Computed values

α-quartz GeO2 (P3121), Hf on Ge's site next to a vacancy of Ge, charge -1, spin 1/2, about C1 symmetry, nucleus: Ge with 4 O at 1.70 to 1.78 Å, 4.01 Å from the atom with the most spin | PBEsol on HSE06 geometries (remark: the isotropic part lacks core polarization) | ⁷³Ge isotropic HF parameter a: -1.04 MHz | anisotropic ⁷³Ge hyperfine coupling constant b (A∥ = a + 2b): -0.23 MHz
diamond-cubic germanium (Fd-3m), In_Ge-N_Ge associate, at the measured lattice, charge -1, spin 1/2, about C3v symmetry, nucleus: Ge with 1 N at 2.06 Å and 3 Ge at 2.49 to 2.51 Å, with the most spin, mean of 3 alike | DD-PBE0 on HSE06 geometries (remark: the cell is far too small for this state; sensitive to the k-mesh; the isotropic part lacks core polarization) | ⁷³Ge isotropic HF parameter a: -55.7 MHz | anisotropic ⁷³Ge hyperfine coupling constant b (A∥ = a + 2b): -1.88 MHz
zinc-blende GeSi, Mn_i, an ordered alloy, charge +2, spin 5/2, about Td symmetry, nucleus: Ge with 4 Si at 2.40 Å, 4.91 Å from the atom with the most spin, mean of 4 alike | HSE06 (remark: the isotropic part lacks core polarization) | ⁷³Ge isotropic HF parameter a: -0.88 MHz | anisotropic ⁷³Ge hyperfine coupling constant b (A∥ = a + 2b): -0.27 MHz